DFT results

## ZnO(0001) (wurtzite, hydroxylated, 5.6 bridging OH/nm²), surface O atom (bonded to H and Zn, and to Hf of the adsorbate; donating an H bond to O; 0.5 Å above the adsorbate-free surface's top heavy atom) beside the adsorbed product of the step O-H* + Hf(NMe2)4 → O-Hf(NMe2)3* + HNMe2, θ = 0.92 nm⁻²
r2SCAN ΔSCF on r2SCAN+rVV10 geometries results
remark: its lab check passed, but had no case like this; the slab has an unscreened polarization field; the product may have lower forms
final-state (screening) part of the O 1s shift (relative to the substrate's own line): 0.95 eV

## α-quartz silicon dioxide, complex formed by a vacancy on the silicon sublattice and hydrogen in an interstitial position, charge -3, atom: O with 1 H at 1.06 Å and 1 Si at 1.58 Å, 1.1 Å from the defect
r2SCAN ΔSCF results
remark: such values missed their lab check
final-state (screening) part of the O 1s shift (relative to the perfect crystal): -0.10 eV